Simulation summary

r²SCAN+rVV10 run on α-cristobalite SiO2(101) surface with 4.9 single silanol groups/nm², reaction O-SnMe(NMe2)2* + NH3 → O-SnMe(NH2)(NMe2)* + HNMe2 (co-reactant's ligand exchange; following O-H* + SnMe(NMe2)3 → O-SnMe(NMe2)2* + HNMe2; the grafted Sn is bonded to one O of the surface), 1.63 nm² supercell finished: highest occupied level of the slab relative to the vacuum level after the reaction and removal of any gaseous product = -6.08 eV, lowest unoccupied eigenvalue of the final-state slab (E_vac = 0, any gas-phase product removed) = -1.40 eV, net change over the step in the simulation cell's out-of-plane dipole (positive outwards, initial surface to final surface, any gas-phase product removed) = 0.07 e Å